Simulation summary

compound; space group; case; experimental value; method; remark; net magnetization [μB/atom]
Mn2CuCoSe4; P-42m; -; -; LDA+SOC; doubtful; 0.7
BiPd9Fe2; No. 139; 7.5 GPa; -; r2SCAN meta-GGA; not the ground state; 0.8
CoNi2Hg; P4/mmm; -; -; DFT-LDA; -; 0.6
Ni7PtCoFe3; No. 47; -; -; r2SCAN meta-GGA; -; 1.4
UNI; P4/nmm; -; -; optB88-vdW+U; -; 0.7
Nb2Co; P-3m1; -1% biaxial strain in the (0001) plane; -; DFT (PBEsol); -; 0.3
WCo4Rh4; Cm; +2% biaxial strain in the (100) plane; -; DFT (PBEsol); -; 0.7
C4H12CuN2O4; No. 14; 2 GPa; -; rVV10; -; 0.0
CuP2MoSe6; No. 5; -; -; rev-vdW-DF2; -; 0.3
UGeTe; No. 139; -; -; DFT (PBEsol); -; 0.6
VF4; No. 14; (001)-layered antiferromagnetic order; -; vdW-DF-cx; -; 0.0
Ga2Ti6C; No. 225; -; -; r2SCAN meta-GGA; -; 0.3
Zn4IrMn; No. 71; -; -; DFT-LDA; not the ground state; 0.6
Ta4CrFe3; I4/mmm; -; -; r2SCAN meta-GGA; -; 0.3
Co8Ir; No. 139; 8 GPa; -; r2SCAN meta-GGA; -; 1.8
Pd2Co2Fe7Mn3; No. 99; -; -; r2SCAN meta-GGA; doubtful: the result may owe much to the strain of another method's geometry; 2.3
Al5Fe; No. 189; -; -; HSEsol; -; 0.3
C18H19Br2FeN6O3S2; No. 9; -; -; LDA+U; -; 0.1
Nb2WVO8; Cmmm; -; -; r2SCAN meta-GGA; not the ground state; 0.2
TaMoCo3Cu; R3m; -; -; HSE06 hybrid DFT; -; 1.3
NiPd2Fe4Mn; No. 123; -; -; DFT-LDA; -; 2.0
BiOsSr2O6; No. 148; -; -; DFT (PBEsol); -; 0.3
Rh2SrO6; No. 162; -; -; WC; -; 0.1
Co3Fe7; No. 156; -; Fe0.7Co0.3 (alloy, bcc, Im-3m): saturation moment per atom = 2.45 μB; DFT (PBEsol); doubtful: it relaxed to a cell whose proportions differ from the given one's by over 8%; 0.5